DFT results

orthorhombic FeIrP [Amm2, #38]
functional: MACE-MPA-0 (machine-learned potential)
lowest optical phonon frequency at Γ (imaginary shown as negative): 73.65 cm-1

monoclinic WCr₃O₁₂ [Pm, #6]
functional: rVV10
⟨d⟩ from the Cr site to its 5 NNs: 1.825 Å

tetragonal Al₃As₂Sb [I4̄m2, #119]
functional: PBEsol
remark: without LO-TO splitting
highest-frequency Γ mode without LO–TO splitting: 366 cm-1

monoclinic SiGe₂N₄ [P2₁/m, #11], under biaxial strain of +1.5% in the (001) plane, other dimensions fixed
functional: PET-OMAD-S (machine-learned potential)
strain energy Es: 7.580 meV/atom
average in-plane stress (tensile positive): 6.696 GPa